[DFT (r2SCAN)] SrFeIrAs2 in I-4m2, No. 119: mean combined spin moment of each Fe atom and the polarization it induces = 2.9 μ_B
[r2SCAN with HSE06 band edges] Al5C3N in P63mc, No. 186, B_C, site 2a at 0 0 0.35, in the growth that favours it most: formation energy in the 0 charge state with the Fermi level at the valence band maximum = 0.79 eV
[r2SCAN with HSE06 band edges] Sr3CaHf4O12 in Pm, No. 6, Nb_Hf, site 2c at 0.49 0.25 0.97, in the growth that favours it most (remark: further charges may be stable): defect formation energy at mid-gap = -0.93 eV
[DFT (r2SCAN)] Sr2LaWN4 in Pmn21, No. 31: occupation n_5d per La atom = 1.6, centroid of the occupied La 5d PDOS (E_VBM = 0) = -3.84 eV, occupation n_4f per La atom = 0.2, centroid of the occupied La 4f PDOS (E_VBM = 0) = -3.16 eV, occupation n_5d per W atom = 3.5, centroid of the occupied W 5d PDOS (E_VBM = 0) = -5.29 eV
[r2SCAN+SOC] Bi4As2S3 in P-3m1, holes (remark: The undoped crystal's own electrons and holes change the coefficient by 10 μV/K or more up to 10¹⁹ per cm³ at 300 K, up to 10²⁰ at 600 K and up to 10²⁰ at 900 K, and the second set's often at heavier doping and lower temperature too. Those values hang on the gap, and on giving electrons and holes the same relaxation time. r2SCAN usually makes a gap too narrow. HSE06 gives these bands a gap of 0.10 eV): Seebeck coefficient S at T = 600 K and doping concentration 1e+18 cm⁻³ = 48 uV/K
[DFT (r2SCAN)] NbN contact on c-BN(001): interface energy per unit area = 2.35 J/m²
[r2SCAN+SOC] CoZnGa in Pmmm, No. 47: anisotropy constant K = 0.11 MJ/m³, E_MCA = 0.031 meV per magnetic atom
[DFT (r2SCAN)] CaPdAu2 in P4/mmm: principal component of the electric field gradient at the gold site = -16.2 ×10²¹ V/m², EFG asymmetry (Au) = 0.27, Au NQCC (absolute value) = 214 MHz, highest-frequency Au NQR line = 108 MHz
[DFT (r2SCAN)] Ba2IrAu3Sn4 in P-4m2, No. 115, 193Ir nuclear gamma resonance (NGR) spectrum: ΔE_Q(Ir) = 0.56 mm/s, principal component of the electric field gradient at the iridium site = 3.65 ×10²¹ V/m², EFG asymmetry (Ir) = 0.00
[r2SCAN with hybrid band edges] amorphous Ti0.8Be0.2O1.8 on 4H-SiC (remark: a learned potential made the glass; this method failed a lab check: barrier for electrons): electron barrier from 4H-SiC into Ti0.8Be0.2O1.8 = -0.369 eV
[r2SCAN+SOC] 15R-zinc monosulfide, negative charge carriers (e⁻): Seebeck coefficient S at T = 600 K and doping concentration 1e+18 cm⁻³ = -378 uV/K, Seebeck coefficient S at T = 600 K and doping concentration 1e+19 cm⁻³ = -191 uV/K
[r2SCAN with HSE06 band edges] IGZO (ZnInGaO4) in R3m, No. 160, W_In (remark: further charges may be stable): transition level ε(3+/2+) measured from the VBM = 2.07 eV, transition level ε(3+/2+) measured down from the CBM = 0.94 eV, transition level ε(2+/+) measured from the VBM = 2.74 eV, transition level ε(2+/+) measured down from the CBM = 0.27 eV
[DFT (r2SCAN)] Mg3Pd4Au in Pmmm, No. 47, 197Au nuclear gamma resonance (NGR) spectrum: ΔE_Q(Au) = 0.91 mm/s, principal component of the electric field gradient at the gold site = 8.23 ×10²¹ V/m², EFG asymmetry (Au) = 0.48
[DFT (r2SCAN)] BaPtGe in Pnma, No. 62: principal component of the electric field gradient at the platinum site = 31.8 ×10²¹ V/m², EFG asymmetry (Pt) = 0.55
[DFT (r2SCAN)] V12Cr in R-3m, No. 166: Curie point temperature = 364 K
[r2SCAN+SOC] Nb3Fe8Sn in P3m1, No. 156: anisotropy constant K = -0.43 MJ/m³, E_MCA = -0.055 meV per magnetic atom
[DFT (r2SCAN)] Na3Tl3IrO8 in R-3m, No. 166: EFG asymmetry (Tl) = 0.10
[r2SCAN with HSE06 band edges] Y on InAlP2(001) (remark: this method failed a lab check: a barrier's change between two contacts on one III–V crystal; this method failed a lab check: a barrier's change between two nitrides or other such compounds on Si or Ge): E_c − E_F at the interface = 0.99 eV, E_F − E_v at the interface = 1.24 eV
[DFT (r2SCAN)] brannerite-type ZnV2O6 in C2/m: polaron mass for electrons = 9.0 m0
[r2SCAN+U] FeSc2NpO8 in Cmmm, No. 65: AFM ordering temperature (T_N) = 9.4 K
[DFT (r2SCAN)] NiRh3Ir in P-1, No. 2, 193Ir nuclear gamma resonance (NGR) spectrum: ΔE_Q(Ir) = 0.46 mm/s, principal component of the electric field gradient at the iridium site = 2.70 ×10²¹ V/m², EFG asymmetry (Ir) = 0.78
[DFT (r2SCAN)] yttrium hypocarbide (Y2C) in Cmcm, No. 63: principal component of the electric field gradient at the carbon site = 0.92 ×10²¹ V/m², EFG asymmetry (C) = 0.52
[r2SCAN+SOC] FeRh5 in Cmmm, No. 65: orbital moment per Fe atom (M ∥ a) = 0.058 μ_B, orbital magnetic moment of iron with spins along the b axis = 0.056 μ_B
[r2SCAN+rVV10] KHg2AlSe4 in I222, No. 23: principal component of the electric field gradient at the mercury site = -58.9 ×10²¹ V/m², EFG asymmetry (Hg) = 0.14
[r2SCAN+rVV10] rhombohedral NiS(11-20)/cubic HfRu(110) interface: interface separation energy = 2.97 J/m², shortest interatomic distance across the interface = 2.26 angstrom, work function of NiS minus that of HfRu = 0.89 eV
[DFT (r2SCAN)] MnPdPtGa in I-4m2, No. 119: principal component of the electric field gradient at the platinum site = -5.81 ×10²¹ V/m², EFG asymmetry (Pt) = 0.52
[r2SCAN+rVV10 shifted to the HSE06 gap] BiXeF9 in P-1: photon energy at which the direct absorption coefficient reaches 10 μm⁻¹ = 4.41 eV
[r2SCAN+U] DyVO3 in P21/c: volume = 11.2 Å3/atom
[DFT (r2SCAN)] Sc5Mg2Ir2Au in P4/mbm, No. 127, 193Ir nuclear gamma resonance (NGR) spectrum: ΔE_Q(Ir) = 3.23 mm/s, principal component of the electric field gradient at the iridium site = 19.3 ×10²¹ V/m², EFG asymmetry (Ir) = 0.72
[DFT (r2SCAN)] Ac2AgOsO8 in P-1: Os NQCC (absolute value) = 516 MHz, highest-frequency Os NQR line = 265 MHz
[DFT (r2SCAN)] CaOsF6 in R-3, No. 148, 189Os nuclear gamma resonance (NGR) spectrum: nuclear quadrupole coupling constant of osmium = 31.51 mm/s, principal component of the electric field gradient at the osmium site = 44.2 ×10²¹ V/m², EFG asymmetry (Os) = 0.29
[r2SCAN with HSE06 band edges] CdSnF6 in R-3, No. 148, Nb_Sn, in the growth that favours it most (remark: further charges may be stable): defect formation energy at mid-gap = -1.53 eV